the Wannier-Mott model (on r2SCAN's masses and permittivity) predicts that tetragonal RbNaSe (space group #129) has a binding energy of the exciton by the Wannier-Mott model of 0.226 eV and a radius of the exciton by the Wannier-Mott model of 8.9 Å.
vdW-DF3-opt2 gives trigonal Cs5Ag3Cl4 (space group #164) (NSP calculation) a density of 4.14 g/cm³ and a states at Fermi level of 0.132 per eV per atom.